DFT results

| Crystal | Symmetry | System | Theory | Remark | Result |
|---|---|---|---|---|---|
| hexagonal Pd2Ge | P-62m | holes | HSE06 + spin-orbit coupling | - | thermoelectric power at 900 K and a carrier density of 1e+18 cm⁻³ 8 μV K⁻¹; thermoelectric power at 900 K and a carrier density of 1e+19 cm⁻³ 8 μV K⁻¹; thermoelectric power at 900 K and a carrier density of 1e+20 cm⁻³ 8 μV K⁻¹; thermoelectric power at 900 K and a carrier density of 1e+21 cm⁻³ 9 μV K⁻¹ |
| Bi₂(SeO₃)₂(SeO₄) | C2/c | holes in the valence band | r2SCAN + spin-orbit coupling | The holes are so heavy that they may hop rather than move in bands, which the calculation assumes | thermoelectric power at 900 K and a carrier density of 1e+18 cm⁻³ 814 μV K⁻¹; thermoelectric power at 900 K and a carrier density of 1e+19 cm⁻³ 616 μV K⁻¹; thermoelectric power at 900 K and a carrier density of 1e+20 cm⁻³ 417 μV K⁻¹; thermoelectric power at 900 K and a carrier density of 1e+21 cm⁻³ 220 μV K⁻¹ |
| ZnC₄N₂H₄I₂ | P2₁/m | holes in the valence band | HSE06 + spin-orbit coupling | - | thermoelectric power at 900 K and a carrier density of 1e+18 cm⁻³ 768 μV K⁻¹; thermoelectric power at 900 K and a carrier density of 1e+19 cm⁻³ 570 μV K⁻¹; thermoelectric power at 900 K and a carrier density of 1e+20 cm⁻³ 371 μV K⁻¹; thermoelectric power at 900 K and a carrier density of 1e+21 cm⁻³ 169 μV K⁻¹ |
| ScInS₃ (scandium indium sulfide) | P2₁/m | holes in the valence band | r2SCAN + spin-orbit coupling | - | thermoelectric power at 900 K and a carrier density of 1e+18 cm⁻³ 676 μV K⁻¹; thermoelectric power at 900 K and a carrier density of 1e+19 cm⁻³ 478 μV K⁻¹; thermoelectric power at 900 K and a carrier density of 1e+20 cm⁻³ 285 μV K⁻¹; thermoelectric power at 900 K and a carrier density of 1e+21 cm⁻³ 127 μV K⁻¹ |
| Ba₂AlH₇ (barium aluminum hydride) | C2/c | holes in the valence band | r2SCAN + spin-orbit coupling | - | thermoelectric power at 900 K and a carrier density of 1e+18 cm⁻³ 764 μV K⁻¹; thermoelectric power at 900 K and a carrier density of 1e+19 cm⁻³ 566 μV K⁻¹; thermoelectric power at 900 K and a carrier density of 1e+20 cm⁻³ 367 μV K⁻¹; thermoelectric power at 900 K and a carrier density of 1e+21 cm⁻³ 168 μV K⁻¹ |
| Ag₂Sc₂TiS₆ (silver scandium titanium sulfide) | P3̄1m | holes in the valence band | HSE06 + spin-orbit coupling | - | thermoelectric power at 900 K and a carrier density of 1e+18 cm⁻³ 691 μV K⁻¹; thermoelectric power at 900 K and a carrier density of 1e+19 cm⁻³ 501 μV K⁻¹; thermoelectric power at 900 K and a carrier density of 1e+20 cm⁻³ 310 μV K⁻¹; thermoelectric power at 900 K and a carrier density of 1e+21 cm⁻³ 139 μV K⁻¹ |
| Ba₂PCl | R3̄m | electrons in the conduction band | r2SCAN + spin-orbit coupling | - | thermoelectric power at 900 K and a carrier density of 1e+18 cm⁻³ -651 μV K⁻¹; thermoelectric power at 900 K and a carrier density of 1e+19 cm⁻³ -456 μV K⁻¹; thermoelectric power at 900 K and a carrier density of 1e+20 cm⁻³ -263 μV K⁻¹; thermoelectric power at 900 K and a carrier density of 1e+21 cm⁻³ -100 μV K⁻¹ |
| RhSbP | P2₁/c | electrons in the conduction band | HSE06 + spin-orbit coupling | - | thermoelectric power at 900 K and a carrier density of 1e+18 cm⁻³ 61 μV K⁻¹; thermoelectric power at 900 K and a carrier density of 1e+19 cm⁻³ -444 μV K⁻¹; thermoelectric power at 900 K and a carrier density of 1e+20 cm⁻³ -353 μV K⁻¹; thermoelectric power at 900 K and a carrier density of 1e+21 cm⁻³ -176 μV K⁻¹ |
| NbSeBr₃ | P2/c | holes in the valence band | HSE06 + spin-orbit coupling | - | thermoelectric power at 900 K and a carrier density of 1e+18 cm⁻³ 712 μV K⁻¹; thermoelectric power at 900 K and a carrier density of 1e+19 cm⁻³ 514 μV K⁻¹; thermoelectric power at 900 K and a carrier density of 1e+20 cm⁻³ 316 μV K⁻¹; thermoelectric power at 900 K and a carrier density of 1e+21 cm⁻³ 120 μV K⁻¹ |
| ZnO (zinc(II) oxide) | R3m | electrons in the conduction band | r2SCAN + spin-orbit coupling | - | thermoelectric power at 900 K and a carrier density of 1e+18 cm⁻³ -432 μV K⁻¹; thermoelectric power at 900 K and a carrier density of 1e+19 cm⁻³ -241 μV K⁻¹; thermoelectric power at 900 K and a carrier density of 1e+20 cm⁻³ -92 μV K⁻¹ |
| AgGa₅Te₈ (silver gallium telluride) | C2 | electrons in the conduction band | r2SCAN + spin-orbit coupling | The undoped crystal's own electrons and holes change the coefficient by 10 μV/K or more up to 10¹⁹ per cm³ at 600 K and up to 10¹⁹ at 900 K, and the second set's often at heavier doping and lower temperature too. Those values hang on the gap, and on giving electrons and holes the same relaxation time. r2SCAN usually makes a gap too narrow. HSE06 gives these bands a gap of 0.56 eV | thermoelectric power at 900 K and a carrier density of 1e+18 cm⁻³ -128 μV K⁻¹; thermoelectric power at 900 K and a carrier density of 1e+19 cm⁻³ -184 μV K⁻¹; thermoelectric power at 900 K and a carrier density of 1e+20 cm⁻³ -140 μV K⁻¹ |
| BaB2O4 | R-3c | electrons | HSE06 + spin-orbit coupling | - | thermoelectric power at 900 K and a carrier density of 1e+18 cm⁻³ -570 μV K⁻¹; thermoelectric power at 900 K and a carrier density of 1e+19 cm⁻³ -373 μV K⁻¹; thermoelectric power at 900 K and a carrier density of 1e+20 cm⁻³ -184 μV K⁻¹ |
| BaIn₂P₂ (barium indium phosphide) | P2₁/m | electrons in the conduction band | r2SCAN + spin-orbit coupling | The undoped crystal's own electrons and holes change the coefficient by 10 μV/K or more up to 10¹⁸ per cm³ at 900 K, and the second set's often at heavier doping and lower temperature too. Those values hang on the gap, and on giving electrons and holes the same relaxation time. r2SCAN usually makes a gap too narrow. HSE06 gives these bands a gap of 0.96 eV | thermoelectric power at 900 K and a carrier density of 1e+18 cm⁻³ -338 μV K⁻¹; thermoelectric power at 900 K and a carrier density of 1e+19 cm⁻³ -342 μV K⁻¹; thermoelectric power at 900 K and a carrier density of 1e+20 cm⁻³ -163 μV K⁻¹; thermoelectric power at 900 K and a carrier density of 1e+21 cm⁻³ -66 μV K⁻¹ |
| Cd₄Te₂SeS | I4̄2m | holes in the valence band | HSE06 + spin-orbit coupling | - | thermoelectric power at 900 K and a carrier density of 1e+18 cm⁻³ 635 μV K⁻¹; thermoelectric power at 900 K and a carrier density of 1e+19 cm⁻³ 440 μV K⁻¹; thermoelectric power at 900 K and a carrier density of 1e+20 cm⁻³ 259 μV K⁻¹; thermoelectric power at 900 K and a carrier density of 1e+21 cm⁻³ 120 μV K⁻¹ |
| Zr₂Pd₂AlSb (zirconium palladium aluminum antimonide) | I4̄2d | holes in the valence band | r2SCAN + spin-orbit coupling | The undoped crystal's own electrons and holes change the coefficient by 10 μV/K or more up to 10¹⁹ per cm³ at 600 K and up to 10²⁰ at 900 K, and the second set's often at heavier doping and lower temperature too. Those values, of which some even have their sign reversed, hang on the gap, and on giving electrons and holes the same relaxation time. HSE06 gives these bands a gap of 0.79 eV | thermoelectric power at 900 K and a carrier density of 1e+18 cm⁻³ -222 μV K⁻¹; thermoelectric power at 900 K and a carrier density of 1e+19 cm⁻³ -2 μV K⁻¹; thermoelectric power at 900 K and a carrier density of 1e+20 cm⁻³ 383 μV K⁻¹; thermoelectric power at 900 K and a carrier density of 1e+21 cm⁻³ 210 μV K⁻¹ |
| AlVO₄ (aluminum orthovanadate) | I4̄ | electrons in the conduction band | HSE06 + spin-orbit coupling | - | thermoelectric power at 900 K and a carrier density of 1e+18 cm⁻³ -849 μV K⁻¹; thermoelectric power at 900 K and a carrier density of 1e+19 cm⁻³ -651 μV K⁻¹; thermoelectric power at 900 K and a carrier density of 1e+20 cm⁻³ -452 μV K⁻¹; thermoelectric power at 900 K and a carrier density of 1e+21 cm⁻³ -253 μV K⁻¹ |